Simulation summary

- MgZnSe2 [P-4m2], interstitial As, an ordered alloy: r2SCAN+rVV10 (remark: the guest may have taken a host atom's site) d_min(As–Se), q = +3 2.45 Å, d_min(As–Se), q = +2 2.45 Å